Calculated properties

Compound & Space group & Functional & Result \\
\hline
NbVWMo$_3$ & P2$_1$/m & r2SCAN meta-GGA & ε$_2$^inter(3 eV) 20; ε$_2$^inter(5 eV) 19 \\
Sr$_2$ZnBiAs & Cmc2$_1$ & r2SCAN shifted to the HSE06 gap + spin-orbit coupling & refractive index n along [100] at λ = 589 nm 3.86; real part of the refractive index for E ∥ b at 589 nm 3.80; n$_c$(589 nm) 3.95 \\
K$_3$Li$_2$CdF$_9$ & P$\bar{3}$m1 & HSE06 hybrid DFT & computed minimum direct band gap 0.15 eV \\
Zr$_5$Ga$_2$Sb & I4/mcm & r2SCAN meta-GGA & computed band gap including spin-orbit coupling 0.00 eV \\
CaCo3(CO3)4 & P1 & r2SCAN+U & mean atomic volume 10.3 Å³ per atom \\
BaYbCo4O7 & Pna21 & r2SCAN+U & net magnetization 0.00 μB/atom \\
Na2Cr2AsS6 & C2/m & r2SCAN shifted to the HSE06 gap & computed onset energy in excess of the band gap E$_g$ 1.08 eV; optical absorption edge at 10 μm⁻¹ (direct transitions only) 2.30 eV; linear absorption coefficient (direct transitions, 589 nm) 7.0 per μm; ideal solar cell efficiency η (thickness L = 0.5 μm, direct absorption) 7.9 % \\
Ca2AuSi & P21/m & r2SCAN meta-GGA & N(E$_F$) 0.49 per eV per atom \\